Simulation summary

fluorinated (1̄11) facet of m-HfO₂ (θ_F = 18.3 nm⁻²), F atom (bonded to B; one of 2 alike) of intact adsorbed BF3, surface coverage 0.76 nm⁻² / r²SCAN on r²SCAN+rVV10 geometries (remark: the surface is metastable, as it has a lower form; a bond of the surface opens) / Q_Bader of F (ground state) -0.82 e / final-state partial charge on F from Bader analysis, including the charge of the core hole 0.02 e / ΔN_Bader of the adsorbate (core-hole state minus ground state, overestimates charge transfer) 0.10 / initial-state F 1s CLS range over like atoms (max − min) 0.06 eV